Computed values

rev-vdW-DF2//r2SCAN+rVV10 gives the reaction Si(nPr)Cl3 → SiC3H7* + Cl* + Cl* + Cl* (Si(nPr)Cl3 = trichloro(propyl)silane) on clean W(110) (slab cell with a surface area of 1.13 nm²) (remark: r2SCAN+rVV10 missed its lab check on barriers; a higher saddle may lie on the way; an approximate top, which may be no true saddle) an E_a from the adsorbed state of 0.25 eV and a transition-state energy relative to the separated reactants of -0.57 eV.
ωB97M-V//PBE0-D3(BJ) gives the gas-phase reaction [Mo(NMe2)5]2 → 2 Mo(NMe2)5 (remark: not checked against measurements; a ground state's spin is unsure; the dimer is a loose pair) a dissociation enthalpy ΔH at 298 K of 37.7 kJ mol⁻¹, a ΔG_rxn at 298 K and 1 bar of -22 kJ mol⁻¹, a ΔG_rxn at 500 K and 1 bar of -66 kJ mol⁻¹ and a ΔG_rxn at 700 K and 1 bar of -111 kJ mol⁻¹.
optB88-vdW//r2SCAN+rVV10 predicts that AlCl3 adsorbed on a full inhibitor layer of (dimethylamino)trimethylsilane (bound by SiMe3(NMe2) → SiC5H14N* + ½ H2; 1.9 per nm²) on clean Ru(0001) (slab cell with a surface area of 1.57 nm²) (remark: not checked against measurements; the inhibitors move aside, over an unknown barrier) has an E_ads of the molecule (negative = bound) of -1.48 eV.
HSE06 on r2SCAN geometries gives an O atom (bonded to 3 Ga; 3.02 Å from the defect) at interstitial H (charge -1; as H on metal; nearest metals Ga at 1.7 Å, In at 2.0 Å, Ga at 3.1 Å, Ga at 3.2 Å and Ga at 3.2 Å) in a-InGaO (In:Ga = 1:5) (remark: such values missed their lab check; a learned potential made the glass; usually not the lowest form at this charge; includes a lasting rearrangement of the glass) a ¹⁷O C_Q of 5.36 MHz.
ωB97M-V//ωB97X-D3(BJ) predicts that the Ru(CO)4⁻ + PH3 dissociation channel of gas-phase Ru(CO)4(PH3)⁻ (remark: not checked against measurements; the ion is at best metastable) has a dissociation energy (T = 0 K) of -0.20 eV.
HSE06 on r2SCAN geometries predicts that a Ga atom (neighbours O at 1.85, 1.85 and 1.95 Å; nearest metal Ga at 3.12 Å; 1.79 Å from the defect) with the most spin in its sphere at an O vacancy (charge +1; the missing O was bonded to 2 Ga and 1 Zn; nearest metals Ga at 1.8 Å, Zn at 2.4 Å, Ga at 3.0 Å, Ga at 3.1 Å and Ga at 3.2 Å) in amorphous Ga-Zn oxide (Ga:Zn = 2:1) (remark: not checked against measurements; a learned potential made the glass; this method's Ga and In couplings were 30 to 70% too small in two measured radicals; the isotropic part lacks core polarization; this form is never the stable one in HSE06) has a Ga-69 isotropic HFCC of 3450 MHz, a smallest-magnitude principal value of the ⁶⁹Ga hyperfine tensor of 3365 MHz, a ⁶⁹Ga HFC tensor principal value of intermediate magnitude of 3366 MHz and a largest-magnitude ⁶⁹Ga A-tensor principal component of 3618 MHz.
HSE06 ΔSCF on r2SCAN+rVV10 geometries gives an O atom (in Cl2MoO2; bonded to Mo) of reacted MoO2Cl2 (inserted into a surface Si-Si bond) on Si(100)(2×1) with 0.5 ML OH and 0.5 ML H paired on each dimer, with OH confined to one side of the row (coverage 0.85 × 10¹⁴ cm⁻²) (remark: its lab check passed, but had no case like this; other products may be lower; less sure, as electrons probably drifted into a level that the hole pulls down) an O 1s BE (vs. E_vac of the adsorbate-free surface, one-point calibration to experiment) of 535.60 eV.
binary-encounter-Bethe (BEB) theory on Hartree-Fock orbitals with an ωB97M-V threshold gives gaseous SiMeEt (name: ethyl(methyl)silicon) (remark: not checked against measurements) a rate coefficient for ionization by electron impact (Maxwell–Boltzmann distribution, k_BT_e = 2 eV) of 7e-16 m³/s, a rate coefficient for ionization by electron impact (Maxwell–Boltzmann distribution, k_BT_e = 3 eV) of 4.1e-15 m³/s, a rate coefficient for ionization by electron impact (Maxwell–Boltzmann distribution, k_BT_e = 5 eV) of 2.1e-14 m³/s and a rate coefficient for ionization by electron impact (Maxwell–Boltzmann distribution, k_BT_e = 10 eV) of 9.7e-14 m³/s.